Compound, Space group, Case, Method, Work function [eV]
NbNi2Al3 (110), P4/mmm, 8.1 Å film, r2SCAN+rVV10, 4.6
BaCo2Si2 (101), I4/mmm, 11.1 Å film, DFT-r2SCAN, 4.1
Y2PtIn (110), P4/mmm, 7.5 Å film, DFT-PBEsol, 3.6
HfTaSe, P4/nmm, "ultrathin sheet, 3 layers", r2SCAN+D3(BJ), 4.0
HfTi3As2P2, P3m1, "(11-20) surface, 3.6 Å film", optB88-vdW, 5.0
Sc5Bi, Cmmm, "(100) surface, 6.7 Å film", DFT (LDA), 2.7
CoS2Cl2 (001), C2/m, 13.9 Å film, DFT-PBEsol, 5.8
ScPd, -, "thin film exposing the (110) face, about 9 Å thick, with Hf for the outermost Sc", DFT-HSE06, 3.0